DFT results

When the (100) surface of (C2H6)(CH4)(HCl)2(PBrF2) in P1 is calculated with r2SCAN+rVV10, the surface energy γ is 0.10 J m⁻².